Computed values

At the LAK on r2SCAN geometries level, a Zn atom (bonded to 4 O; 3.02 Å from the defect) at an O vacancy holding two H (charge 0; as two H on metals; the missing O was bonded to 1 In and 3 Zn; nearest metals Zn at 1.9 Å, Zn at 2.1 Å, Zn at 2.2 Å, In at 2.3 Å and Zn at 3.0 Å) in amorphous In-Zn-O with In:Zn = 1:3 (remark: such values missed their lab check; a learned potential made the glass) shows a quadrupole coupling C_Q of ⁶⁷Zn of 9.6 MHz.
At the r2SCAN level, a Zn atom (bonded to 4 O at 1.88 to 2.05 Å) in low-density a-InGaZnO4 (ρ = 5.24 g/cm³) (defect-free, quenched sample 2) (remark: such values missed their lab check; a learned potential made the glass) shows a quadrupole coupling C_Q of ⁶⁷Zn of -26.8 MHz and a field-gradient asymmetry η of 0.18.
At the HSE06 on r2SCAN geometries level, a Zn atom (bonded to 4 O at 1.89 to 2.04 Å) in amorphous InGaZnO_x (In/Ga/Zn molar ratio 1/1/4) (defect-free, quenched sample 3) (remark: such values missed their lab check; a learned potential made the glass) shows a quadrupole coupling C_Q of ⁶⁷Zn of -26.3 MHz.